{"compound": "the aqueous cleavage of the Zr-N bond of Zr(OH)3-NH2 (a cluster model of the oxidised surface of a nitride of Zr) by H3PO4", "system": "3 further explicit waters, etchant at 1 mol/L, a path on which the metal first binds the new group", "method": "ωB97M-V/SMD//B3LYP-D4", "remark": "this method missed its lab check; the change with temperature is unreliable; the metal has fewer neighbors than in many solids, so may react far more easily than its film; the metal may hold too few waters; ωB97M-V's barriers on metals are below measured ones", "Gibbs free energy of activation ΔG‡ at 80 °C for the greatest climb from the reactants or any previously reached minimum [kJ/mol]": 48.2, "log10(k_Eyring/s⁻¹) per bond at 80 °C with 1 mol/L etchant": 5.7, "Gibbs free energy of activation ΔG‡ at 160 °C for the greatest climb from the reactants or any previously reached minimum [kJ/mol]": 49.8, "log10(k_Eyring/s⁻¹) per bond at 160 °C with 1 mol/L etchant": 6.9}
{"compound": "aqueous Si-O scission with OH⁻ as the etching species (Si(OSiH₃)(OH)₂-OSiH₃ cluster for SiO₂)", "system": "3 additional explicit water molecules, 1 M etchant, associative mechanism", "method": "ωB97M-V/SMD//B3LYP-D4", "remark": "this method missed its lab check; the change with temperature is unreliable", "Gibbs free energy of activation ΔG‡ at 80 °C for the greatest climb from the reactants or any previously reached minimum [kJ/mol]": 54.8, "log10(k_Eyring/s⁻¹) per bond at 80 °C with 1 mol/L etchant": 4.8}
{"compound": "attack of H₃PO₄ on Si(OH)₃-OTi(OH)₃ (a cluster representing titanium silicate) that breaks the Si–O bond in water", "system": "3 additional explicit water molecules, 1 M etchant, associative mechanism", "method": "ωB97M-V/SMD//B3LYP-D4", "remark": "this method missed its lab check; the change with temperature is unreliable; a lower path may exist; the metal has fewer neighbors than in many solids, so may react far more easily than its film; the metal may hold too few waters; forms with a further bridge, which can be much lower, were left out", "Gibbs free energy of activation ΔG‡ at 80 °C for the greatest climb from the reactants or any previously reached minimum [kJ/mol]": 87.5, "log10(k_Eyring/s⁻¹) per bond at 80 °C with 1 mol/L etchant": -0.1, "Gibbs free energy of activation ΔG‡ at 160 °C for the greatest climb from the reactants or any previously reached minimum [kJ/mol]": 106.8, "log10(k_Eyring/s⁻¹) per bond at 160 °C with 1 mol/L etchant": 0.1}
{"compound": "aqueous In–O bond breaking by the HF₂⁻ ion in a silicate of indium modeled as the cluster [In(OH)₃-OSi(OH)₃]⁻", "system": "plus 3 explicit H2O, etchant conc. 1 M, route beginning with attachment of the incoming group to the metal", "method": "ωB97M-V/SMD//B3LYP-D4", "remark": "this method missed its lab check; the change with temperature is unreliable; continuum solvation is poor at so high a charge; the metal has fewer neighbors than in many solids, so may react far more easily than its film; the metal may hold too few waters; ωB97M-V's barriers on metals are below measured ones; forms with a further bridge, which can be much lower, were left out", "Gibbs free energy of activation ΔG‡ at 80 °C for the greatest climb from the reactants or any previously reached minimum [kJ/mol]": 27.5, "log10(k_Eyring/s⁻¹) per bond at 80 °C with 1 mol/L etchant": 8.8}
{"compound": "aqueous-phase reaction of HF, aided by H₃O⁺, with the silicon nitride model compound Si(NH₂)₃-NHSiF₃ to break the Si–N bond", "system": "1 M pre-complexed etchant, +3 explicit H2O, associative route", "method": "ωB97M-V/SMD//B3LYP-D4", "remark": "this method missed its lab check; the change with temperature is unreliable; probably overstates the barrier, as another protonated group would leave first; ωB97M-V's Si-N barriers are far below those from measured etch rates", "Gibbs free energy of activation ΔG‡ at 80 °C for the greatest climb from the reactants or any previously reached minimum [kJ/mol]": 93.7, "log10(k_Eyring/s⁻¹) per bond at 80 °C with 1 mol/L pre-associated etchant": -1.0}
{"compound": "the aqueous cleavage of the Si-Si bond of Si(SiH3)F2-SiH3 (a cluster model of silicon) by HF2⁻", "system": "3 further explicit waters, etchant at 1 mol/L, associative path", "method": "ωB97M-V/SMD//B3LYP-D4", "remark": "this method missed its lab check; the change with temperature is unreliable", "Gibbs free energy of activation ΔG‡ at 80 °C for the greatest climb from the reactants or any previously reached minimum [kJ/mol]": 64.9, "log10(k_Eyring/s⁻¹) per bond at 80 °C with 1 mol/L etchant": 3.3}
{"compound": "reaction in which HO₂⁻ in water oxidizes the silicon–silicon bond of the Si model cluster Si(SiH₃)(OH)F-SiH₃", "system": "extra explicit H2O: 3, etchant: 1 mol/L, reaction type: multistep oxidation", "method": "ωB97M-V/SMD//B3LYP-D4", "remark": "this method missed its lab check; the change with temperature is unreliable", "Gibbs free energy of activation ΔG‡ at 80 °C for the greatest climb from the reactants or any previously reached minimum [kJ/mol]": 42.7, "log10(k_Eyring/s⁻¹) per bond at 80 °C with 1 mol/L etchant": 6.5}
{"compound": "H₃O⁺-mediated acid hydrolysis of SiH₃-Cl at the silicon–chlorine bond in aqueous media", "system": "3 additional explicit water molecules, 1 M etchant, associative mechanism", "method": "ωB97M-V/SMD//B3LYP-D4", "remark": "this method missed its lab check; the change with temperature is unreliable; probably too high, as the hydronium must stay beside the bond", "Gibbs free energy of activation ΔG‡ at 80 °C for the greatest climb from the reactants or any previously reached minimum [kJ/mol]": 73.8, "log10(k_Eyring/s⁻¹) per bond at 80 °C with 1 mol/L etchant": 1.9, "Gibbs free energy of activation ΔG‡ at 160 °C for the greatest climb from the reactants or any previously reached minimum [kJ/mol]": 88.3, "log10(k_Eyring/s⁻¹) per bond at 160 °C with 1 mol/L etchant": 2.3}
{"compound": "the aqueous cleavage of the Si-O bond of Si(CH3)3-OSi(OH)3 (a cluster model of a silylated oxide or low-k film) by H2PO4⁻", "system": "3 further explicit waters, etchant at 1 mol/L, direct path with no adduct", "method": "ωB97M-V/SMD//B3LYP-D4", "remark": "this method missed its lab check; the change with temperature is unreliable", "Gibbs free energy of activation ΔG‡ at 80 °C for the greatest climb from the reactants or any previously reached minimum [kJ/mol]": 124.6, "log10(k_Eyring/s⁻¹) per bond at 80 °C with 1 mol/L etchant": -5.6, "Gibbs free energy of activation ΔG‡ at 160 °C for the greatest climb from the reactants or any previously reached minimum [kJ/mol]": 140.4, "log10(k_Eyring/s⁻¹) per bond at 160 °C with 1 mol/L etchant": -4.0}
{"compound": "OH⁻-mediated Si–O bond scission in aqueous Si(OH)₃-OHf(OH)₃ (a molecular model of hafnium silicate)", "system": "3 additional explicit water molecules, 1 M etchant, associative mechanism", "method": "ωB97M-V/SMD//B3LYP-D4", "remark": "this method missed its lab check; the change with temperature is unreliable; the metal has fewer neighbors than in many solids, so may react far more easily than its film; the metal may hold too few waters; forms with a further bridge, which can be much lower, were left out", "Gibbs free energy of activation ΔG‡ at 80 °C for the greatest climb from the reactants or any previously reached minimum [kJ/mol]": 78.9, "log10(k_Eyring/s⁻¹) per bond at 80 °C with 1 mol/L etchant": 1.2}
{"compound": "aqueous-phase H₃PO₄ attack cleaving the Ti–N linkage of the Ti(OH)₃-NHTi(OH)₃ cluster representing an oxidized titanium nitride surface", "system": "plus 3 explicit H2O, etchant conc. 1 M, route beginning with attachment of the incoming group to the metal", "method": "ωB97M-V/SMD//B3LYP-D4", "remark": "this method missed its lab check; the change with temperature is unreliable; the metal has fewer neighbors than in many solids, so may react far more easily than its film; the metal may hold too few waters; ωB97M-V's barriers on metals are below measured ones; forms with a further bridge, which can be much lower, were left out", "Gibbs free energy of activation ΔG‡ at 80 °C for the greatest climb from the reactants or any previously reached minimum [kJ/mol]": 41.5, "log10(k_Eyring/s⁻¹) per bond at 80 °C with 1 mol/L etchant": 6.7, "Gibbs free energy of activation ΔG‡ at 160 °C for the greatest climb from the reactants or any previously reached minimum [kJ/mol]": 42.2, "log10(k_Eyring/s⁻¹) per bond at 160 °C with 1 mol/L etchant": 7.9}
{"compound": "reaction in water in which ethaneperoxoic acid oxidizes the germanium cluster model Ge(GeH₃)₂F-H at its Ge–H bond", "system": "extra explicit H2O: 3, etchant: 1 mol/L, reaction type: multistep oxidation", "method": "ωB97M-V/SMD//B3LYP-D4", "remark": "this method missed its lab check; the change with temperature is unreliable; B3LYP-D4 and ωB97M-V disagree, so the saddle may be misplaced; probably too high, as this functional overestimates saddles with a long O-O bond; ωB97M-V's barriers for Ge and SiGe are far above those from measured etch rates", "Gibbs free energy of activation ΔG‡ at 80 °C for the greatest climb from the reactants or any previously reached minimum [kJ/mol]": 134.2, "log10(k_Eyring/s⁻¹) per bond at 80 °C with 1 mol/L etchant": -7.0}
{"compound": "the aqueous cleavage of the Si-Sn bond of SiH3-SnH3 (a cluster model of SiGeSn) by OH⁻", "system": "3 further explicit waters, etchant at 1 mol/L, associative path", "method": "ωB97M-V/SMD//B3LYP-D4", "remark": "this method missed its lab check; the change with temperature is unreliable", "Gibbs free energy of activation ΔG‡ at 80 °C for the greatest climb from the reactants or any previously reached minimum [kJ/mol]": 63.1, "log10(k_Eyring/s⁻¹) per bond at 80 °C with 1 mol/L etchant": 3.5}
{"compound": "the aqueous cleavage of the Si-N bond of SiF3-NH2 (a cluster model of silicon nitride) by HF", "system": "3 further explicit waters, etchant at 1 mol/L, associative path", "method": "ωB97M-V/SMD//B3LYP-D4", "remark": "this method missed its lab check; the change with temperature is unreliable; ωB97M-V's Si-N barriers are far below those from measured etch rates", "Gibbs free energy of activation ΔG‡ at 80 °C for the greatest climb from the reactants or any previously reached minimum [kJ/mol]": 73.0, "log10(k_Eyring/s⁻¹) per bond at 80 °C with 1 mol/L etchant": 2.1}
{"compound": "the aqueous cleavage of the Si-Si bond of SiH2(OH)-SiH2CH3 (a cluster model of carbon-doped silicon) by OH⁻", "system": "3 further explicit waters, etchant at 1 mol/L, associative path", "method": "ωB97M-V/SMD//B3LYP-D4", "remark": "this method missed its lab check; the change with temperature is unreliable", "Gibbs free energy of activation ΔG‡ at 80 °C for the greatest climb from the reactants or any previously reached minimum [kJ/mol]": 56.2, "log10(k_Eyring/s⁻¹) per bond at 80 °C with 1 mol/L etchant": 4.5}
{"compound": "the aqueous cleavage of the Ga-O bond of Ga(OH)2(H2O)-OZn(OH)(H2O)2 (a cluster model of an oxide of In, Ga, Zn or Sn, such as IGZO or ITO) by HF", "system": "3 further explicit waters, etchant at 1 mol/L, a path on which the metal first binds the new group", "method": "ωB97M-V/SMD//B3LYP-D4", "remark": "this method missed its lab check; the change with temperature is unreliable; the metal has fewer neighbors than in many solids, so may react far more easily than its film; the metal may hold too few waters; ωB97M-V's barriers on metals are below measured ones; forms with a further bridge, which can be much lower, were left out", "Gibbs free energy of activation ΔG‡ at 80 °C for the greatest climb from the reactants or any previously reached minimum [kJ/mol]": 25.5, "log10(k_Eyring/s⁻¹) per bond at 80 °C with 1 mol/L etchant": 9.1}